Calculated properties

At the HSE06 level, a Ni dopant on a Co site in L12-ordered CoPt₃ (1 in 8) (remark: doubtful: the cells may be in different spin or electronic states, so their differences needn't come from the stated change) shows a cell spin magnetic moment of 23.96 μB.